Simulation summary

Crystal & Symmetry & Functional & Bulk modulus B$_{0}$ [GPa] \\
\hline
Y3AuAl3Si2 & P-62m & HSE06 hybrid DFT & 93 \\
Cs$_{2}$FeGeTe$_{4}$ & I-42m, #121 & PET-OMat-S (machine-learned potential) & 14 \\